Calculated properties

Q: What does ωB97M-V/SMD//B3LYP-D4 give for the aqueous cleavage of the Zr-N bond of ZrF3-NH2 (a cluster model of the oxidised surface of a nitride of Zr) by H2O2 (keeping its O-O bond) (3 further explicit waters, etchant at 1 mol/L, a path on which the metal first binds the new group) (remark: this method missed its lab check; includes the metal's uptake of water; the metal may hold too few waters)?
A: The G(reactant complex) − G(separated reactants) at 25 °C is -141.0 kJ/mol, the G(TS1) − G(separated reactants) for Zr–O formation at 25 °C is -123.6 kJ/mol, the free energy of intermediate 1 (bond not yet cleaved, new ligand other than water bound to the metal) at 25 °C with respect to the separated reactants is -127.3 kJ/mol, the free energy of the second transition state (3 hydrogen transfers) with respect to the isolated reactants at 25 °C is -107.2 kJ/mol, the Gibbs free energy of the second intermediate (bond intact, new non-water ligand on the metal) relative to the separated reactants at 25 °C is -157.9 kJ/mol and the ΔG(TS3, Zr–N cleavage) vs. separated reactants at 25 °C is -110.4 kJ/mol.

Q: What does LC-ωPBE-D3(BJ)/SMD//B3LYP-D4 give for the aqueous cleavage of the Si-Br bond of Si(SiH3)3-Br (a cluster model of silicon after a halogen's etch) by water (6 further explicit waters, in pure water, associative path) (remark: this method missed its lab check)?
A: The G(reactant complex) − G(separated reactants) at 25 °C is 22.0 kJ/mol, the Gibbs free energy of the intermediate (adduct) relative to the separated reactants at 25 °C is 8.0 kJ/mol, the free energy of the second transition state (Si–Br bond breaking and hydrogen transfer) with respect to the isolated reactants at 25 °C is 7.2 kJ/mol and the ΔG(separated reactants → product complex) at 25 °C is -11.6 kJ/mol.

Q: What does DLPNO-CCSD(T)/CBS//B3LYP-D4 plus ωB97M-V/SMD solvation give for the aqueous cleavage of the Si-C bond of SiF3-CH=CH2 (a cluster model of a low-k film, as made or after a plasma) by acid hydrolysis with H3O⁺ (3 additional explicit water molecules, 1 M etchant, associative mechanism) (remark: this method missed its lab check; probably too high, as the hydronium must stay beside the bond)?
A: The G(reactant complex) − G(separated reactants) at 25 °C is 39.4 kJ/mol, the Gibbs free energy of the intermediate (adduct) relative to the separated reactants at 25 °C is 65.2 kJ/mol, the Gibbs energy of the second transition state relative to the separated reactants (Si-O forms, Si-C breaks and 2 H transfers, 25 °C) is 165.0 kJ/mol and the ΔG(separated reactants → product complex) at 25 °C is -34.2 kJ/mol.

Q: What does PBE0-D3(BJ)/SMD//B3LYP-D4 give for the solution-phase oxidation by HO2⁻ of the Si–Si linkage in Si(OH)3–SiH(SiH3)2 (a cluster mimicking silicon, with water as solvent) (1 M etchant, +3 explicit H2O, multi-step oxidation) (remark: this method missed its lab check)?
A: The G(reactant complex) − G(separated reactants) at 25 °C is -22.5 kJ/mol, the G(TS1) − G(separated reactants) for Si–O formation at 25 °C is 21.0 kJ/mol, the Gibbs free energy of the intermediate (adduct) relative to the separated reactants at 25 °C is 1.9 kJ/mol, the G(TS2) − G(separated reactants) for Si–O bond making, Si–Si and O–O bond breaking and H transfer at 25 °C is 10.6 kJ/mol and the ΔG(separated reactants → product complex) at 25 °C is -519.3 kJ/mol.